When Pt₈ZnB₂ (space group No. 12) is calculated with r2SCAN meta-GGA, the product of resistivity and electron mean free path along the least favourable axis is 17.4 ×10⁻¹⁶ Ω m².
We ran r2SCAN meta-GGA on ordered Mg₀.₅Zn₀.₅Pt (space group No. 65) and found that its real part of the dielectric constant at a wavelength of 633 nm is -7.5 and its dielectric loss factor ε″ at 633 nm wavelength is 16.
We ran r²SCAN+rVV10 on POCl₂F (space group No. 14) and found that its C46 is -1.1 GPa.
When GdYN₂ (space group No. 166) is calculated with HSE06 hybrid DFT, the calculated smallest direct gap is 0.99 eV.
We ran r2SCAN meta-GGA on BaLa₂In₂S₇ (space group No. 55) and found that its calculated energy band gap is 1.8 eV.
When antimony trichloride (space group No. 62) is calculated with r²SCAN+rVV10, the C44 is 8.5 GPa, the C55 is 9.3 GPa and the C66 is 11.5 GPa.
We ran r2SCAN meta-GGA on Ti5AgZn4 (space group P4/mmm) (remark: metallic, and in good metals electrons carry most of the heat) and found that its Pugh ratio (K/G) is 1.85, its P-wave velocity VP is 5.57 km s⁻¹, its transverse elastic wave velocity vt is 3.12 km s⁻¹, its average elastic wave velocity vm is 3.47 km s⁻¹, its Debye temperature θD is 413 K and its glass limit of κ_lat is 1.0 W/(m·K).
We ran HSE06 hybrid DFT on NaIrF₆ (space group No. 12) and found that its calculated smallest direct gap is 2.00 eV.
We ran r²SCAN+U on vanadium(III) sulfate (space group No. 15) and found that its Curie temperature is 12 K, its mean-field ordering temperature is 17 K, its Curie–Weiss temperature is 17 K, its bandwidth of spin-wave excitations is 7.6 meV, its spin wave stiffness parameter Dsw is 15 meV Å² and its A_exch is 0.12 pJ/m.
When Y₂RhAuIn₄ (space group No. 38) is calculated with r2SCAN meta-GGA, the heat of formation is -0.7 eV per atom.
We ran r²SCAN shifted to the HSE06 gap on CaCuScTe2Se (space group Cmcm) and found that its RI (long-wavelength limit) is 3.07, its electronic contribution to the dielectric constant is 9.41, its n(589 nm) is 3.60, its birefringence Δn at long wavelengths is 0.123, its birefringence at 589 nm is 0.127 and its threshold energy for direct absorption of 1 per micrometer is 1.45 eV.
When Li₂SrHfF₈ (space group No. 82) is calculated with HSE06 hybrid DFT, the calculated energy band gap is 9.5 eV.
We ran r²SCAN+rVV10 on Fr₂TiTe₃ (space group No. 63) and found that its energy above the hull (EAH) is 0.0 meV/atom, its volumetric mass density is 5.62 g/cm³ and its ΔEf with SOC is -1.108 eV per atom.
We ran r²SCAN+rVV10 on NaPaI₄ (space group No. 12) and found that its V/N is 39 Å³ per atom.
When Ca₄Pt₃Ag (space group No. 166) is calculated with r2SCAN meta-GGA, the modulus of rigidity is 29.7 GPa, the elastic modulus is 77.8 GPa, the transverse contraction ratio is 0.31, the volumetric mass density is 8.17 g/cm³, the inverse volume compressibility is 68.3 GPa and the Ranganathan–Ostoja-Starzewski anisotropy index is 0.06.
When Cs₃Cd₂GeCl₉ (space group No. 164) is calculated with r²SCAN+SOC, the valence-band spin splitting Δv is 0.00 meV, the valence-band spin-splitting constant is 0.00 eV Å, the spin-splitting energy ΔE (CB) is 0.00 meV and the CB spin-splitting coefficient α is 0.00 eV Å.
When C11H11ClN2O3 (space group P-1) is calculated with r²SCAN+rVV10 shifted to the HSE06 gap, the refractive index at 589 nm in a direction 29° from the a axis is 1.54, the refractive index at 589 nm for light polarized at 35° to b is 1.89 and the index of refraction at 589 nm for light polarized 47° from the c-axis is 1.98.
When ReTeSeCl₄ (space group No. 82) is calculated with r²SCAN+rVV10, the heat of formation is -0.8 eV per atom.
We ran r2SCAN meta-GGA on La₃Zn₂ (space group No. 139) and found that its magnetic moment per atom is 0.1 μB per atom.
When K₂PdH₄ (space group No. 139) is calculated with r²SCAN shifted to the HSE06 gap, the RI (long-wavelength limit) is 1.72, the electronic contribution to the dielectric constant is 2.95, the n(589 nm) is 1.77, the birefringence Δn at long wavelengths is 0.053, the birefringence at 589 nm is 0.043 and the V-number is 17.
When Ni₂PdAl₂ (space group No. 127) is calculated with r2SCAN meta-GGA, the V/N is 13 Å³ per atom.
When NaSrInAs₂ (space group No. 12) is calculated with r²SCAN+rVV10 shifted to the HSE06 gap, the refractive index along a* (λ = 589 nm) is 3.25, the refractive index nb at 589 nm is 3.26 and the nc(589 nm) is 3.32.
We ran r2SCAN meta-GGA on Ca₂Au₃Ga₅ (space group No. 36) and found that its plasma frequency ωp is 4.34 eV, its vF,rms is 6.56 ×10⁵ m/s, its electrical resistivity times electron MFP is 17.9 ×10⁻¹⁶ Ω m², its lowest Drude plasma frequency is 3.04 eV, its maximum Drude plasma frequency is 5.25 eV and its product of resistivity and electron mean free path along the most favourable axis is 12.3 ×10⁻¹⁶ Ω m².
We ran r2SCAN meta-GGA on Ca4CuAu (space group C2/c) and found that its product of resistivity and electron mean free path along the least favourable axis is 26.4 ×10⁻¹⁶ Ω m².